formula  case  method  remark  result
Cl-terminated Ge(100)-(2×1) (one Cl per dimer atom)  -  PBEsol ΔSCF on r2SCAN+rVV10 geometries  a 3p hole stands in for the 3d one  bulk-like Ge 3d5/2 binding energy at about 6 Å depth (vacuum-level reference, calibrated using one measured line) 35.20 eV
Si0.5Ge0.5(100)-(2×1), with one H on each dimer atom  surface Ge atom (bonded to 3 Ge, and to Ru of the adsorbate; 1.2 Å below the adsorbate-free surface's top heavy atom) beside reacted RuO4 (split into O3Ru (on Ge and Si) and O (on Si)), coverage 0.82 per nm²  PBEsol ΔSCF on r2SCAN+rVV10 geometries  its lab check passed, but had no case like this; one random arrangement of the alloy; a 3p hole stands in for the 3d one; other products may be lower  germanium 3d5/2 ionisation energy referred to the adsorbate-free surface's vacuum level after calibration against a single measured line 33.96 eV; ΔBE(Ge 3d5/2) vs. the substrate peak 0.27 eV